DFT results

compound & symmetry & theory & electron DOS effective mass [m_0] & effective density of states for electrons at T = 300 K [cm⁻³] & CB1–CB2 separation [eV] & effective mass (holes) [m_0] & valence band DOS mass [m_0] & effective valence band density of states (300 K) [cm⁻³] \\
\hline
tetragonal CoGaWO$_6$ (cobalt gallium tungsten oxide) & P4$_2$nm & r2SCAN+U & 1.3 & 3.6e+19 & 0.23 & 3.4 & 4.1 & 2.1e+20 \\